DFT results

antipolar Pbca HfO2 (001) slab in vacuum (6 cation layers), bare slab, Y-doped in the central layers, 2 Hf replaced and 1 O removed per 52 Å² cell, indexed to a 10.0 × 5.2 × 5.0 Å cell
functional: one-shot HSE06 on r2SCAN+rVV10 orbitals and geometries
remark: not checked against measurements; includes a rearrangement of a face
E_sol vs. Y2O3 (bixbyite, consumed) and HfO2 (monoclinic, released): 0.319 eV per Y

substrate-free Hf0.5Zr0.5O2 film with a thickness of 6 cation layers, cut parallel to the (010) plane of the polar Pca21 crystal, polarization along c, Hf and Zr in alternating planes, 2×1 cell, clean surfaces, 2 Y substituting for Hf and 1 O vacancy per 53 Å² cell, dopants in the central layers
functional: r2SCAN on r2SCAN+rVV10 geometries
remark: not checked against measurements; includes a rearrangement of a face
E_sol vs. Y2O3 (bixbyite, consumed) and HfO2 (monoclinic, released): -0.141 eV per Y
absolute change on doping in the vacuum-level difference between the two faces: 0.14 eV

t-ZrO2 (101) slab in vacuum (P42/nmc, 6 cation layers), indexed to 3.6 Å × 3.6 Å × 5.2 Å, uncovered surfaces, 1 Y for Zr and 1 H_i per 45 Å² of cell area, dopants in the subsurface cation layer
functional: PBEsol on r2SCAN+rVV10 geometries
remark: not checked against measurements
Y incorporation energy (sources: bixbyite Y2O3 and H2O, sink: monoclinic ZrO2): -0.218 eV per Y
vacuum-level step change ΔΔE_vac (doped minus undoped, dopant side minus opposite side): 0.28 eV

a free-standing (101) film of 6 cation layers cut from anatase (I41/amd) TiO2, 2×1 cell, bare, doped with 2 Y for Ti and 1 O vacancy per 39 Å² cell, dopants in the outermost cation layer
functional: PBEsol on r2SCAN+rVV10 geometries
remark: not checked against measurements
solution energy (taking up bixbyite Y2O3 and giving off rutile TiO2): 0.733 eV per Y
vacuum-level step change ΔΔE_vac (doped minus undoped, dopant side minus opposite side): -1.22 eV